## ordered Hf0.5Zr0.5O2 (Cmmm, No. 65), Co_{Hf}, under the most favourable growth conditions for the dopant, Δμ_Co = -1.77 eV and Δμ_Hf = -9.21 eV relative to the elemental phases
r2SCAN with HSE06 band edges results
remark: the host itself is unstable; the chemical potentials are unsure; not checked against measurements
formation energy E_f of the defect with charge +2 for a Fermi level at the top of the valence band: 1.05 eV
formation energy E_f of the defect with charge +1 for a Fermi level at the top of the valence band: 1.72 eV
formation energy E_f of the defect with charge 0 for a Fermi level at the top of the valence band: 2.47 eV
formation energy E_f of the defect with charge -1 for a Fermi level at the top of the valence band: 3.81 eV
formation energy E_f of the defect with charge -2 for a Fermi level at the top of the valence band: 5.89 eV
formation energy E_f of the defect with charge -3 for a Fermi level at the top of the valence band: 10.60 eV

## rhombohedral BTO, Ru_{i}, optimal growth conditions for doping, Ru at 0 eV on a chemical-potential scale where the pure element is 0
r2SCAN with HSE06 band edges results
remark: a lower state may be missing; an unsure finite-size correction; not checked against measurements
formation energy E_f of the defect with charge +5 for a Fermi level at the top of the valence band: -3.16 eV

## cristobalite-like germanium diselenide (I-42d, No. 122), P_{i}, using elemental reference phases for the atomic chemical potentials
hybrid DFT (HSE06) results
remark: a lower state may be missing; the guest may have taken a host atom's site; not checked against measurements
formation energy E_f of the defect with charge +1 for a Fermi level at the top of the valence band: 1.06 eV

## silicon carbodiimide nitride (Aea2, No. 41), Li_{C}, μ_Li = -1.95 eV and μ_C = 0 eV, referenced to the elements
r2SCAN with HSE06 band edges results
remark: the host itself is unstable; the chemical potentials are unsure; not converged with the cell's size; not checked against measurements
formation energy E_f of the defect with charge +2 for a Fermi level at the top of the valence band: 0.23 eV
formation energy E_f of the defect with charge +1 for a Fermi level at the top of the valence band: 2.33 eV
formation energy E_f of the defect with charge 0 for a Fermi level at the top of the valence band: 5.19 eV

## ordered Ga0.875Al0.125As (F-43m, No. 216), Mg_{Ga}, ordered alloy, 24g site with 4-fold As coordination, mean As distance 2.46 Å, growth regime giving the lowest formation energy, Mg and Ga chemical potentials of -1.28 and -0.85 eV referenced to the elemental phases
r2SCAN with HSE06 band edges + a hydrogenic model with r2SCAN's band mass results
remark: not checked against measurements
formation energy E_f of the defect with charge 0 for a Fermi level at the top of the valence band: 1.09 eV

## baddeleyite-type hafnia, Si_{i}, using elemental reference phases for the atomic chemical potentials
hybrid DFT (HSE06) results
remark: a lower state may be missing; not checked against measurements
formation energy E_f of the defect with charge -2 for a Fermi level at the top of the valence band: 16.02 eV

## Al4Sb3As (P-43m), I on As's site, an ordered alloy, in the growth that favours it most, with chemical potentials relative to the elements of -1.06 eV for I and -1.22 eV for As
r2SCAN+rVV10 with HSE06 band edges results
remark: not converged with the cell's size; not checked against measurements
formation energy E_f of the defect with charge +2 for a Fermi level at the top of the valence band: 0.16 eV
formation energy E_f of the defect with charge +1 for a Fermi level at the top of the valence band: 1.32 eV
formation energy E_f of the defect with charge 0 for a Fermi level at the top of the valence band: 2.64 eV
formation energy with the Fermi level at midgap: 1.58 eV

## luzonite Ga0.75Al0.25As, Zn_{Ga}, ordered alloy, under the most favorable growth conditions for the defect, Δμ_Zn = -0.22 eV and Δμ_Ga = -0.68 eV relative to the elemental phases
r2SCAN with HSE06 band edges results
remark: not checked against measurements
formation energy E_f of the defect with charge -1 for a Fermi level at the top of the valence band: 0.68 eV
formation energy with the Fermi level at midgap: -0.16 eV